Computed values

MoReS2Te2 (space group Pm), external pressure of 2 GPa
functional: LDA
remark: doubtful: the average over energy may be far from the value at the Fermi level itself, and can even change the other way
density of states within about 0.4 eV of the Fermi energy: 0.231 states/eV per atom